First-principles data

| Crystal | Space group | Case | Functional | Remark | Result |
|---|---|---|---|---|---|
| CdSb (cadmium antimonide) | #61 | biaxial ε∥ = +1%, (001) plane | PBE | - | strain energy Es 1.296 meV per atom; average in-plane stress (tensile positive) 0.680 GPa |
| AlGaN₂ | #160 | biaxial ε∥ = +2%, (112̄0) plane | PBEsol | - | strain energy Es 11.38 meV per atom; average in-plane stress (tensile positive) 8.162 GPa |
| 21R-silicon carbide | - | (101̄0)-plane biaxial strain: +1.6%, cell clamped out of plane | PET-OMat-S (machine-learned potential) | - | strain energy Es 8.857 meV per atom; average in-plane stress (tensile positive) 8.167 GPa |
| WNbSi₄ | #11 | biaxial ε∥ = -1.2%, (001) plane | MACE-MPA-0 (machine-learned potential) | - | strain energy Es 7.150 meV per atom; average in-plane stress (tensile positive) -6.999 GPa |
| B1 cadmium oxide | - | ε_[110] = -0.8%, uniaxial | PBE | - | strain energy Es 0.363 meV per atom; σ_uniaxial (tensile > 0) -0.976 GPa |
| WMoSSe3 | P3m1 | -1% biaxial strain in the (0001) plane | CHGNet 0.3.0+D3(BJ) (machine-learned potential) | - | strain energy Es 2.447 meV per atom; average in-plane stress (tensile positive) -1.946 GPa |
| BaAlGeH | P3m1 | -0.75% uniaxial strain along [0001] | PBEsol | - | strain energy Es 0.229 meV per atom; σ_uniaxial (tensile > 0) -0.405 GPa |
| TaPb₂LaO₆ | #12 | biaxial ε∥ = +3%, (001) plane | MACE-MPA-0 (machine-learned potential) | - | strain energy Es 10.50 meV per atom; average in-plane stress (tensile positive) 3.405 GPa |
| pyrochlore yttrium zirconate | - | biaxial ε∥ = -1.6%, (001) plane | r2SCAN | - | strain energy Es 7.588 meV per atom; average in-plane stress (tensile positive) -5.926 GPa |
| Sn₃Cu₂Ni₆Pd | #164 | biaxial ε∥ = -1.5%, (0001) plane | PET-OMat-S (machine-learned potential) | - | strain energy Es 5.901 meV per atom; average in-plane stress (tensile positive) -4.711 GPa |
| BiSbTe3 | - | sheet, +1.5% uniaxial strain in its plane, at right angles to a shortest lattice vector | PBEsol | - | strain energy Es 1.102 meV per atom; 2D uniaxial stress σ (positive in tension) 0.821 N/m |
| C-type lutetium pyrosilicate | - | (010)-plane biaxial strain: +2%, cell clamped out of plane | MACE-MPA-0 (machine-learned potential) | - | strain energy Es 11.14 meV per atom; average in-plane stress (tensile positive) 6.743 GPa |
| GeSi₄C₄Sn | #44 | biaxial ε∥ = +1%, (001) plane | MACE-MPA-0 (machine-learned potential) | - | strain energy Es 1.730 meV per atom; average in-plane stress (tensile positive) 2.087 GPa |
| In₂Cd₃GeO₈ | #8 | biaxial ε∥ = +1.5%, (001) plane | PBE | - | strain energy Es 2.279 meV per atom; average in-plane stress (tensile positive) 1.805 GPa |
| WHfO₅ | #6 | (100)-plane biaxial strain: +4.5%, cell clamped out of plane | MACE-MPA-0 (machine-learned potential) | doubtful | strain energy Es 76.20 meV per atom; average in-plane stress (tensile positive) 16.85 GPa |
| ZnCd₂SeTe₂ | #156 | biaxial ε∥ = +1.6%, (101̄0) plane | Stillinger-Weber (force field) | - | strain energy Es 3.934 meV per atom; average in-plane stress (tensile positive) 1.310 GPa |
| Pb₂SSe | - | free-standing 2D crystal, +1% equibiaxial in-plane strain | PBEsol | - | strain energy Es 1.764 meV per atom; average in-plane stress (tensile positive) 0.671 N/m |
| Al₄Te₂SeS | #156 | biaxial ε∥ = -0.8%, (0001) plane | PET-OMat-S+D3(BJ) (machine-learned potential) | - | strain energy Es 1.030 meV per atom; average in-plane stress (tensile positive) -0.789 GPa |
| Ga₃InTe₂Se₂ | #156 | biaxial ε∥ = -1.6%, (0001) plane | SevenNet-0+D3(BJ) (machine-learned potential) | - | strain energy Es 3.364 meV per atom; average in-plane stress (tensile positive) -1.228 GPa |
| Al₂ScN₃ | #156 | biaxial ε∥ = -1%, (0001) plane | AM05 | - | strain energy Es 2.636 meV per atom; average in-plane stress (tensile positive) -3.749 GPa |
| Mo₃WN₄ | #10 | biaxial ε∥ = +1.2%, (010) plane | PET-OMAD-S (machine-learned potential) | - | strain energy Es 5.825 meV per atom; average in-plane stress (tensile positive) 7.794 GPa |
| Ta3WMo4N4 | P4mm | -1.5% biaxial strain in the (001) plane | PBEsol | doubtful | strain energy Es 11.16 meV per atom |
| Mo₇WN₈ | #10 | under uniaxial strain of +3% in the [100] direction, other dimensions fixed | MACE-MPA-0 (machine-learned potential) | - | strain energy Es 17.48 meV per atom; σ_uniaxial (tensile > 0) 17.92 GPa |
| Zn₈S₅Se₃ | #156 | (0001)-plane biaxial strain: +3%, cell clamped out of plane | PET-OMat-S+D3(BJ) (machine-learned potential) | - | strain energy Es 18.31 meV per atom; average in-plane stress (tensile positive) 4.416 GPa |
| Ruddlesden-Popper ZrSr₂O₄ | - | ε_[001] = -1.6%, uniaxial | rigid-ion Morse (force field) | - | strain energy Es 2.558 meV per atom; σ_uniaxial (tensile > 0) -3.288 GPa |
| HfTiO₄ (hafnium titanate) | #8 | ε_[010] = +1%, uniaxial | PBE | - | strain energy Es 0.787 meV per atom; σ_uniaxial (tensile > 0) 1.876 GPa |
| InNi₂Sb | #51 | ε_[001] = -1%, uniaxial | PET-OMat-S (machine-learned potential) | - | strain energy Es 0.443 meV per atom; σ_uniaxial (tensile > 0) -0.790 GPa |
| Bi₄AsO₄I | #12 | ε_[001] = -1.5%, uniaxial | r2SCAN | - | strain energy Es 1.156 meV per atom; σ_uniaxial (tensile > 0) -1.216 GPa |
| Pt₂Co₃Si₁₀ | #139 | (100)-plane biaxial strain: -1.5%, cell clamped out of plane | PET-OMat-S (machine-learned potential) | - | strain energy Es 6.661 meV per atom; average in-plane stress (tensile positive) -5.383 GPa |
| gamma-Ge3N4 | Fd-3m | -1.5% biaxial strain in the (001) plane | PET-MAD-S 1.6 (machine-learned potential) | - | strain energy Es 5.942 meV per atom; average in-plane stress (tensile positive) -6.545 GPa |
| rock-salt AgBr | Fm-3m | -1% biaxial strain in the (111) plane | PBEsol | - | strain energy Es 0.507 meV per atom; average in-plane stress (tensile positive) -0.357 GPa |
| ZrHfCN | #156 | ε_[11̄00] = +2.4%, uniaxial | PET-OMat-S (machine-learned potential) | - | strain energy Es 8.486 meV per atom; σ_uniaxial (tensile > 0) 9.009 GPa |